According to r2SCAN+rVV10, the reaction Hf(NMe2)4 → HfC8H24N4(H)* (in which the surface's O-H bond parts, with what it took from the surface in brackets; Hf(NMe2)4 = tetrakis(dimethylamido)hafnium) at a full inhibitor layer of ethanol (bound by EtOH + OH* → C2H5O* + H2O; 5.9 per nm²) on amorphous HfO2 film surface with an areal OH density of 6.7/nm² (1.19 nm² of surface per supercell) (remark: one patch of a glass that a learned potential made) has a N–H distance between the reacting atoms in the transition state of 1.33 Å and an O–H distance between the reacting atoms in the transition state of 1.25 Å.